Relaxed structures from a DFT study of these cases, among others:
- the reaction 1/2 N2(g) → N(surface) on initially bare W(110), after adsorbing 1.2 N per nm²
- the reaction N(g) → N(surface) on initially bare W(110), after adsorbing 1.2 N per nm²
- the reaction NH3(g) → N(surface) + 3/2 H2(g) on initially bare W(110), after adsorbing 1.2 N per nm²
- the removal of one surface atom as W(g) on initially bare W(110), after adsorbing 1.2 N per nm²
- the removal of one surface atom as W(g) on bare W(110)
- the reaction 1/2 N2(g) → N(surface) on initially bare W(110), after adsorbing 3.5 N per nm²
- the reaction N(g) → N(surface) on initially bare W(110), after adsorbing 3.5 N per nm²
- the reaction NH3(g) → N(surface) + 3/2 H2(g) on initially bare W(110), after adsorbing 3.5 N per nm²

They can include metastable forms and reference structures, such as a clean host or a free molecule. Learned potentials proposed many of the starting structures, and made any amorphous part.

The surface at one coverage (NW60), relaxed in r2SCAN+rVV10 with the first 24 atoms held:
61
Lattice="10.4849 0 0 -3.8127 8.0879 0 0 0 28" pbc="T T F"
W 1.43 0.674 2
W 6.672 0.674 2
W -0.953 2.022 2
W 4.289 2.022 2
W 1.906 3.37 2
W 7.149 3.37 2
W -0.477 4.718 2
W 4.766 4.718 2
W -2.86 6.066 2
W 2.383 6.066 2
W 0 7.414 2
W 5.242 7.414 2
W 0 0 4.235
W 5.242 0 4.235
W 2.86 1.348 4.235
W 8.102 1.348 4.235
W 0.477 2.696 4.235
W 5.719 2.696 4.235
W -1.906 4.044 4.235
W 3.336 4.044 4.235
W 0.953 5.392 4.235
W 6.196 5.392 4.235
W -1.43 6.74 4.235
W 3.813 6.74 4.235
W 1.432 0.669 6.468
W 6.67 0.671 6.47
W -0.95 2.022 6.47
W 4.289 2.027 6.469
W 1.905 3.37 6.475
W 7.149 3.369 6.475
W -0.48 4.721 6.469
W 4.766 4.72 6.477
W 2.385 6.061 6.468
W 7.624 6.066 6.477
W 0.001 7.414 6.475
W 5.242 7.415 6.476
W 0.001 0.009 8.723
W 2.86 1.347 8.714
W 8.103 1.347 8.709
W 0.495 2.699 8.689
W 5.721 2.688 8.721
W -1.902 4.037 8.721
W 3.338 4.046 8.713
W 0.954 5.391 8.714
W 6.198 5.388 8.714
W -1.432 6.739 8.713
W 3.805 6.745 8.724
W 1.417 8.075 8.688
W 4.295 2.015 10.85
W 1.433 0.676 10.874
W 6.677 0.681 10.937
W 9.524 2.022 10.937
W 1.891 3.361 10.87
W 7.129 3.412 10.927
W -0.476 4.709 10.851
W 4.76 4.718 10.882
W -2.857 6.07 10.881
W 2.379 6.065 10.875
W 5.274 7.345 10.884
W 0.017 7.418 10.87
N 7.904 1.768 12.025

The surface at one coverage (N3W60), relaxed in r2SCAN+rVV10 with the first 24 atoms held:
63
Lattice="10.4849 0 0 -3.8127 8.0879 0 0 0 28" pbc="T T F"
W 1.43 0.674 2
W 6.672 0.674 2
W -0.953 2.022 2
W 4.289 2.022 2
W 1.906 3.37 2
W 7.149 3.37 2
W -0.477 4.718 2
W 4.766 4.718 2
W -2.86 6.066 2
W 2.383 6.066 2
W 0 7.414 2
W 5.242 7.414 2
W 0 0 4.235
W 5.242 0 4.235
W 2.86 1.348 4.235
W 8.102 1.348 4.235
W 0.477 2.696 4.235
W 5.719 2.696 4.235
W -1.906 4.044 4.235
W 3.336 4.044 4.235
W 0.953 5.392 4.235
W 6.196 5.392 4.235
W -1.43 6.74 4.235
W 3.813 6.74 4.235
W 1.434 0.666 6.467
W 6.667 0.673 6.479
W -0.949 2.025 6.479
W 4.285 2.031 6.465
W 1.901 3.369 6.479
W 7.153 3.362 6.467
W -0.481 4.727 6.466
W 4.77 4.721 6.479
W 2.387 6.058 6.467
W 7.62 6.065 6.478
W 0.004 7.417 6.478
W 5.238 7.423 6.465
W 0.004 0.001 8.738
W 2.856 1.346 8.738
W 8.102 1.348 8.703
W 0.48 2.689 8.669
W 5.723 2.698 8.738
W 3.336 4.044 8.703
W 8.575 4.042 8.738
W 0.956 5.393 8.738
W 6.199 5.385 8.668
W -1.43 6.74 8.703
W 3.809 6.738 8.738
W 1.433 8.082 8.668
W 1.415 0.705 10.909
W 6.661 0.676 10.941
W -0.947 2.032 10.94
W 4.317 1.963 10.853
W 1.894 3.371 10.94
W 7.132 3.402 10.907
W -0.449 4.661 10.854
W 4.772 4.728 10.941
W 2.368 6.099 10.907
W 7.612 6.067 10.94
W 0.007 7.425 10.94
W 5.271 7.356 10.853
N 7.976 1.615 12.033
N 3.209 4.311 12.033
N -1.549 6.992 12.032

The surface at one coverage (N4W60), relaxed in r2SCAN+rVV10 with the first 24 atoms held:
64
Lattice="10.4849 0 0 -3.8127 8.0879 0 0 0 28" pbc="T T F"
W 1.43 0.674 2
W 6.672 0.674 2
W -0.953 2.022 2
W 4.289 2.022 2
W 1.906 3.37 2
W 7.149 3.37 2
W -0.477 4.718 2
W 4.766 4.718 2
W -2.86 6.066 2
W 2.383 6.066 2
W 0 7.414 2
W 5.242 7.414 2
W 0 0 4.235
W 5.242 0 4.235
W 2.86 1.348 4.235
W 8.102 1.348 4.235
W 0.477 2.696 4.235
W 5.719 2.696 4.235
W -1.906 4.044 4.235
W 3.336 4.044 4.235
W 0.953 5.392 4.235
W 6.196 5.392 4.235
W -1.43 6.74 4.235
W 3.813 6.74 4.235
W 1.431 0.667 6.466
W 6.673 0.667 6.465
W -0.951 2.032 6.472
W 4.292 2.032 6.472
W 1.904 3.36 6.472
W 7.146 3.36 6.472
W -0.478 4.725 6.465
W 4.765 4.725 6.465
W 2.384 6.061 6.48
W 7.626 6.061 6.48
W -0.001 7.419 6.479
W 5.242 7.419 6.48
W 5.226 0.008 8.703
W 10.469 0.007 8.703
W 2.846 1.36 8.721
W 8.089 1.36 8.721
W 0.476 2.696 8.694
W 5.719 2.696 8.693
W -1.893 4.032 8.721
W 3.349 4.032 8.721
W 0.969 5.384 8.702
W 6.211 5.385 8.703
W -1.43 6.74 8.722
W 3.813 6.74 8.722
W 1.476 0.693 10.933
W 6.719 0.693 10.932
W -0.899 1.948 10.949
W 4.343 1.948 10.948
W 1.852 3.444 10.949
W 7.095 3.444 10.948
W -0.522 4.699 10.932
W 4.719 4.698 10.933
W 2.341 6.117 10.877
W 7.585 6.117 10.877
W 0.041 7.363 10.877
W 5.283 7.362 10.878
N 3.117 0.879 12.028
N 8.363 0.872 12.027
N 3.076 4.521 12.027
N 8.321 4.513 12.027

The surface at one coverage (N6W60), relaxed in r2SCAN+rVV10 with the first 24 atoms held:
66
Lattice="10.4849 0 0 -3.8127 8.0879 0 0 0 28" pbc="T T F"
W 1.43 0.674 2
W 6.672 0.674 2
W -0.953 2.022 2
W 4.289 2.022 2
W 1.906 3.37 2
W 7.149 3.37 2
W -0.477 4.718 2
W 4.766 4.718 2
W -2.86 6.066 2
W 2.383 6.066 2
W 0 7.414 2
W 5.242 7.414 2
W 0 0 4.235
W 5.242 0 4.235
W 2.86 1.348 4.235
W 8.102 1.348 4.235
W 0.477 2.696 4.235
W 5.719 2.696 4.235
W -1.906 4.044 4.235
W 3.336 4.044 4.235
W 0.953 5.392 4.235
W 6.196 5.392 4.235
W -1.43 6.74 4.235
W 3.813 6.74 4.235
W 1.433 0.671 6.47
W 6.663 0.685 6.457
W -0.948 2.012 6.462
W 4.283 2.025 6.476
W 1.895 3.378 6.481
W 7.154 3.378 6.47
W -0.477 4.718 6.473
W 4.763 4.713 6.479
W -2.861 6.07 6.469
W 2.381 6.061 6.481
W 0.003 7.404 6.474
W 5.231 7.407 6.466
W 5.223 0.015 8.72
W 2.865 1.344 8.677
W 8.123 1.36 8.677
W 0.528 2.688 8.716
W 5.765 2.696 8.714
W -1.886 4.039 8.675
W 0.941 5.4 8.733
W 6.187 5.399 8.712
W -1.447 6.747 8.728
W 3.764 6.769 8.685
W 6.65 8.084 8.686
W 3.341 4.032 8.757
W 4.713 4.829 10.839
W 9.488 2.076 10.867
W -0.419 4.694 10.919
W -2.775 5.97 10.873
W 5.227 7.349 10.917
W -0.022 7.577 10.942
W 1.223 0.534 11.017
W 6.72 0.623 11.028
W 4.446 2.151 10.973
W 1.944 3.135 11.004
W 7.125 3.433 11.003
W 2.318 5.979 10.992
N 2.822 1.363 11.829
N 7.978 1.814 12.021
N 1.239 4.686 12.009
N 1.64 7.615 12.033
N 5.467 3.41 12.063
N 6.799 7.368 12.058

The surface at one coverage (N6W60), relaxed in r2SCAN+rVV10 with the first 24 atoms held:
66
Lattice="10.4849 0 0 -3.8127 8.0879 0 0 0 28" pbc="T T F"
W 1.43 0.674 2
W 6.672 0.674 2
W -0.953 2.022 2
W 4.289 2.022 2
W 1.906 3.37 2
W 7.149 3.37 2
W -0.477 4.718 2
W 4.766 4.718 2
W -2.86 6.066 2
W 2.383 6.066 2
W 0 7.414 2
W 5.242 7.414 2
W 0 0 4.235
W 5.242 0 4.235
W 2.86 1.348 4.235
W 8.102 1.348 4.235
W 0.477 2.696 4.235
W 5.719 2.696 4.235
W -1.906 4.044 4.235
W 3.336 4.044 4.235
W 0.953 5.392 4.235
W 6.196 5.392 4.235
W -1.43 6.74 4.235
W 3.813 6.74 4.235
W 1.421 0.674 6.464
W 6.681 0.665 6.473
W 4.295 2.017 6.471
W 9.519 2.03 6.458
W 1.915 3.365 6.462
W 7.14 3.377 6.469
W -0.463 4.722 6.473
W 4.756 4.729 6.485
W -2.854 6.06 6.48
W 2.379 6.071 6.481
W -0.003 7.42 6.466
W 5.243 7.405 6.472
W 5.222 0.01 8.744
W 10.448 0.013 8.662
W 2.818 1.338 8.695
W 8.075 1.358 8.701
W 0.477 2.698 8.686
W 5.722 2.689 8.671
W -1.87 4.045 8.7
W 3.381 4.041 8.719
W 0.975 5.398 8.699
W -1.436 6.743 8.711
W 3.809 6.755 8.733
W 6.202 5.372 8.759
W -2.883 6.183 10.843
W 9.552 1.972 10.903
W 1.862 3.407 10.882
W 5.2 7.39 10.93
W 1.404 0.616 10.951
W 6.584 0.813 10.961
W 4.046 1.949 10.976
W 7.356 3.466 10.986
W 4.856 4.504 11.005
W -0.474 4.758 10.976
W 2.502 5.999 10.981
W 0.097 7.345 10.991
N 5.689 2.704 11.792
N 0.366 2.92 12.007
N 4.206 6.069 12.005
N 1.772 7.564 12.022
N 2.977 0.742 12.081
N -2.112 4.742 12.06

The surface at one coverage (N9W60), relaxed in r2SCAN+rVV10 with the first 24 atoms held:
69
Lattice="10.4849 0 0 -3.8127 8.0879 0 0 0 28" pbc="T T F"
W 1.43 0.674 2
W 6.672 0.674 2
W -0.953 2.022 2
W 4.289 2.022 2
W 1.906 3.37 2
W 7.149 3.37 2
W -0.477 4.718 2
W 4.766 4.718 2
W -2.86 6.066 2
W 2.383 6.066 2
W 0 7.414 2
W 5.242 7.414 2
W 0 0 4.235
W 5.242 0 4.235
W 2.86 1.348 4.235
W 8.102 1.348 4.235
W 0.477 2.696 4.235
W 5.719 2.696 4.235
W -1.906 4.044 4.235
W 3.336 4.044 4.235
W 0.953 5.392 4.235
W 6.196 5.392 4.235
W -1.43 6.74 4.235
W 3.813 6.74 4.235
W 1.419 0.668 6.458
W 6.671 0.659 6.485
W 4.295 2.019 6.455
W 9.519 2.019 6.472
W 1.907 3.373 6.458
W 7.144 3.383 6.465
W -0.481 4.726 6.477
W 4.753 4.716 6.474
W 2.385 6.06 6.476
W 7.623 6.064 6.485
W 0.001 7.411 6.481
W 5.249 7.398 6.469
W 2.843 1.338 8.634
W 8.115 1.36 8.654
W 0.515 2.696 8.666
W 5.758 2.688 8.678
W -1.88 4.048 8.711
W 3.364 4.014 8.734
W 0.963 5.378 8.696
W 6.189 5.367 8.741
W -1.43 6.766 8.739
W 6.625 8.079 8.709
W 5.231 0.014 8.762
W 3.825 6.735 8.751
W 1.524 0.501 10.835
W -0.612 4.949 10.832
W 4.289 1.721 10.933
W -0.711 2.158 10.901
W 7.204 3.163 10.908
W 2.363 6.307 10.857
N 1.433 8.054 10.938
W 1.932 3.456 11.01
W 4.757 4.416 11.018
W 7.202 5.897 11.015
N -1.432 6.756 10.993
W 5.055 7.635 10.986
N 8.158 1.43 11.776
N 2.644 1.671 11.905
N 0.197 3.551 11.977
N 5.667 2.639 12.107
N 2.984 4.69 12.223
N 5.658 6.003 12.259
W 6.546 0.651 12.357
W 3.845 6.267 12.988
N 3.14 7.771 13.904

The surface at one coverage (N12W60), relaxed in r2SCAN+rVV10 with the first 24 atoms held:
72
Lattice="10.4849 0 0 -3.8127 8.0879 0 0 0 28" pbc="T T F"
W 1.43 0.674 2
W 6.672 0.674 2
W -0.953 2.022 2
W 4.289 2.022 2
W 1.906 3.37 2
W 7.149 3.37 2
W -0.477 4.718 2
W 4.766 4.718 2
W -2.86 6.066 2
W 2.383 6.066 2
W 0 7.414 2
W 5.242 7.414 2
W 0 0 4.235
W 5.242 0 4.235
W 2.86 1.348 4.235
W 8.102 1.348 4.235
W 0.477 2.696 4.235
W 5.719 2.696 4.235
W -1.906 4.044 4.235
W 3.336 4.044 4.235
W 0.953 5.392 4.235
W 6.196 5.392 4.235
W -1.43 6.74 4.235
W 3.813 6.74 4.235
W 4.292 2.017 6.447
W 1.42 0.66 6.469
W 6.671 0.661 6.479
W 9.535 2.008 6.47
W 1.916 3.369 6.452
W 7.152 3.377 6.466
W -0.481 4.716 6.462
W 4.759 4.738 6.473
W -2.853 6.061 6.506
W 2.37 6.068 6.471
W -0.002 7.41 6.479
W 5.245 7.402 6.497
W 2.837 1.325 8.623
W 5.686 2.808 8.608
W 8.079 1.313 8.715
W 0.497 2.696 8.658
W -1.864 4.004 8.702
W 3.332 4.032 8.735
W 0.968 5.372 8.667
W -1.373 6.714 8.741
W 3.817 6.677 8.744
W 5.261 0.029 8.787
W 6.209 5.393 8.812
W -3.802 8.072 8.76
N 6.432 1.448 9.92
W 4.347 1.731 10.801
W -0.668 1.975 10.896
W -0.624 4.832 10.919
W 2.153 6.278 10.898
N 0.01 0.047 11.028
W 1.936 0.478 10.96
W 7.299 3.231 10.962
W 1.943 3.437 11.017
N -1.35 6.718 10.962
W 4.748 7.55 10.988
W 4.778 4.472 11.07
N 1.152 7.905 11.097
W 7.16 6.059 11.16
N 8.201 1.513 11.985
N 2.743 1.803 12.021
N 0.192 3.372 11.985
N 5.598 2.781 12.082
N 8.133 4.583 12.062
N 2.913 4.71 12.229
W 6.466 0.786 12.279
N 5.526 6.018 12.367
W 3.708 6.295 13.046
N 2.876 7.796 13.8
